Task: estimate the r²SCAN result for N at the coincidence interface of Cu(111) with Ru(0001) (substituting for Cu 0.2 Å from the interface plane, one solute atom per 0.72 nm², matched at 13:12 surface cells, rotated by 16.1°, Ru strained by -2.7% and -2.7%) (remark: not checked against measurements; an idealized interface, with no sites tried inside the Ru; the solute relaxes over 1 Å off that site).
Answer: segregation energy from interstitial solution in bulk copper (negative when the solute is bound) -0.76 eV

Q: What does r²SCAN give for C at the Σ13 (510) symmetric tilt grain boundary about [001] in fcc Cu (most stable interstitial site, one solute atom per 0.98 nm²) (remark: this method missed its lab check)?
A: The segregation energy from interstitial solution in bulk copper (negative when the solute is bound) is -1.01 eV.

Task: estimate the GGA-PBEsol result for interfacial B in the Cu(111)/Si3N4(0001) coincidence interface (beta polymorph of Si3N4) (one solute atom per 0.50 nm², matched at 9:1 surface cells, rotated by 0°, Si3N4 strained by -0.3% and -0.3%) (remark: not checked against measurements; an idealized interface, with no sites tried inside the Si3N4).
Answer: minimum segregation energy over all sites, relative to an interstitial site in bulk Cu (negative if bound) -0.94 eV

Task: estimate the r²SCAN result for H at the coincidence-site interface formed by Cu(111) and wurtzite-type AlN(0001) with Al termination (most stable interstitial site, one solute atom per 0.72 nm², matched at 13:9 surface cells, rotated by 13.9°, AlN strained by -2.2% and -2.2%) (remark: not checked against measurements; an idealized interface, with no sites tried inside the AlN).
Answer: segregation energy from interstitial solution in bulk copper (negative when the solute is bound) -0.34 eV